Lu4(Te4O10)(SO4)4 in P-1 by r²SCAN => per-atom electron population of the occupied Te(5p) states 1.9, normalized first moment of the occupied Te 5p projected density of states about the VBM -3.70 eV, per-atom electron population of the occupied S(3p) states 1.2, normalized first moment of the occupied S 3p projected density of states about the VBM -6.42 eV, per-atom electron population of the occupied O(2p) states 4.9, normalized first moment of the occupied O 2p projected density of states about the VBM -2.65 eV
Sc3Hf2ZrN6 in C2/m by r²SCAN => mean Sc Bader volume 8.9 Å3, mean Hf Bader volume 10.8 Å3, mean Zr Bader volume 11.2 Å3, mean N Bader volume 13.2 Å3
MnPtGe in P-6m2 by r²SCAN => mean Mn Bader volume 11.2 Å3, mean Pt Bader volume 20.2 Å3, mean Ge Bader volume 15.1 Å3
Rb2Pb2Te2S in C2/m by r2SCAN+rVV10 => mean atomic volume 40.0 Å3/atom